Calculations on an aluminum vacancy in non-crystalline AlN (site-averaged) with HSE (remark: this method failed its lab check in oxides; a learned potential made the glass) yield an effective correlation energy U (charge -2) of 0.29 eV.
With HSE, we obtain for an interstitial aluminum atom in non-crystalline ZrO$_{2}$ (site-averaged) (remark: this method failed its lab check; a learned potential made the glass; only 3 of 6 sites gave a value) an effective correlation energy U (charge +2) of -0.56 eV.